Computed values

Cu3Fe2W2O12 (space group No. 201)
functional: r²SCAN+U
E_form: -1.61 eV per atom

HfAl4GeSb (space group No. 129)
functional: r2SCAN
E_form: -0.07 eV per atom

HgGeBi2 (space group No. 122)
functional: r²SCAN+rVV10
E_form: 0.22 eV per atom

PtAu2ZrO5 (space group No. 2)
functional: r2SCAN
E_form: -1.39 eV per atom

Nd2Pd3Sb4 (space group P63/mcm)
functional: r²SCAN+rVV10
E_form: -0.78 eV per atom

KCu2Cl4F (space group No. 2)
functional: r²SCAN+rVV10
E_form: -1.37 eV per atom

ZnSi2O5 (space group No. 4)
functional: r2SCAN
E_form: -2.67 eV per atom

Sc2MgGeP4 (space group No. 11)
functional: r²SCAN+rVV10
E_form: -0.99 eV per atom